1. Ag at the Σ11 (113)[1-10] STGB in bcc Mo, substituting for Mo 2.0 Å from the boundary plane, one solute atom per 0.99 nm²: r²SCAN (remark: this method missed its lab check) ΔE_seg (bulk Mo substitutional reference, negative = exothermic segregation) -0.62 eV